DFT results

With LAK, we obtain for GeSb₂S₄ (R3m) (uniaxial strain ε = -1% along [0001]) a hole mass (harmonic mean over directions) of 0.554 m_e.